First-principles data

Task: estimate the binary-encounter-Bethe (BEB) theory on Hartree-Fock orbitals with an ωB97M-V threshold result for gaseous ZnEt(NCO) (name: ethyl(isocyanato)zinc) (remark: not checked against measurements).
Answer: peak total electron-impact ionization cross section 12.0 Å² and electron energy at the peak of the ionization cross section 86 eV

Q: What does ωB97M(2) with measured sublimation enthalpies and rev-vdW-DF2's formation energy of the solid give for the reaction Ti(N(CH3)2)4(g) + 13 AlH(CH3)2(g) → Al3Ti(s) + 4 Al(N(CH3)2)(CH3)2(g) + 6 Al(CH3)3(g) + 13/2 H2(g) (remark: the same calculation in ωB97M-V missed its lab check)?
A: The reaction enthalpy at 298 K is -7.34 eV.

Task: estimate the r²SCAN result for low-density a-InGaZnO4 (4.75 g/cm³) with interstitial H (charge state -1, H bonded to Zn (1.55 Å), closest O 2.82 Å away from H) (remark: a learned potential made the glass; this method's wavenumbers just missed their lab check).
Answer: highest harmonic wavenumber of H 1798 cm-1 and Bader charge of H -0.38 e

Q: What does r2SCAN+rVV10 give for the reaction Hf-O + H2O → Hf-OH + H-O of one molecule with one Hf-O bond in non-crystalline HfSiO4 (at one 2.01 Å bond in a linkage with Hf–O–Si angle 103°, chosen for a low saddle-point energy, nearest neighbours 6 O for the attacked Hf and 1 Si plus 1 Hf for the leaving O) (remark: not checked against measurements; a learned potential made the glass; other bonds change too; the search is unsure in glasses with a metal)?
A: The energy of the molecule beside the bond before it reacts (relative to the free gas and the empty glass) is -0.84 eV.